NiIrGe2 in Pmc21, no. 26 | r²SCAN | σ_abs/V for a small spherical nanoparticle in water at λ = 400–700 nm: 12 μm²/μm³ | σ_abs/V for a small spherical nanoparticle in water at λ = 700–1350 nm: 3.9 μm²/μm³
C35H24N2O14Rh2 in P-1, no. 2 | r2SCAN with spin–orbit coupling | VB spin splitting: 0.00 meV | valence-band spin-splitting coefficient α: 0.00 eV Å | energy separation of the spin-split conduction bands: 0.00 meV | spin-splitting coefficient αCB: 0.00 eV Å
TiPt2Cu in Pmmn, no. 59 | r²SCAN | formation energy: -0.81 eV atom⁻¹
Zr3Ni6Zn2 in Im-3m, no. 229 | r²SCAN | average Bader volume of Zr: 16.0 Å^3 | average Bader volume of Ni: 12.9 Å^3 | average Bader volume of Zn: 14.6 Å^3